At the r²SCAN level, TiVRhAl (F-43m) shows a theoretical direct band gap of 0.81 eV. At the r²SCAN level, CoRuSiV (F-43m) shows an electronic density of states at the Fermi level N(EF) of 0.31 per eV per atom. At the r2SCAN+rVV10 level, C10H8N2O6V2Zn (P-1) shows a magnetic moment per atom of 0.0 μ_B/atom. According to r²SCAN, Ga4PdY (Cmcm) has a shear modulus G of 43.6 GPa, an E of 113 GPa, a Poisson coefficient of 0.30, a mass density of 7.29 g/cc, a bulk modulus −V(∂P/∂V) of 94.2 GPa and a universal elastic anisotropy (AU) of 0.35. According to r²SCAN, B2Co5GaSc2 (P4/mbm) has a shear modulus G of 117 GPa, an E of 290 GPa, a Poisson coefficient of 0.24, a mass density of 7.13 g/cc, a bulk modulus −V(∂P/∂V) of 186 GPa and a universal elastic anisotropy (AU) of 0.02. At the r2SCAN+rVV10 level, KNp2Se6 (Immm) shows an enthalpy of formation of -1.4 eV/atom. At the r2SCAN+U level, CrMg2O4 (C2/c) shows a second-order elastic constant C46 of 2.1 GPa. At the r2SCAN+rVV10 level, Bi(SH)S (Pnma) shows a V/N of 21 A^3/atom.